DFT results

| Formula | Space group | Case | Method | Migration barrier [eV] |
|---|---|---|---|---|
| BaSrTi<sub>2</sub>O<sub>6</sub> (BST 50/50) | I4mm | v<sub>O</sub> migration, ion charge: -2, path: the easiest | r2SCAN on a learned potential's paths | 0.48 |